Calculated properties

* Ge dangling bond (backed by three O) with Sb in place of the Ge near the interface of GeO2 on Ge(001), 3.6 Å into the amorphous GeO2 from interface 2: HISS (remark: one site in one model; a nearby site is lower; a lower state of another sort isn't counted; not checked against measurements) passivation reaction energy (negative if exothermic) exchanging atoms with rhombohedral Sb and Ge (Fermi level at mid-gap of Ge) -0.59 eV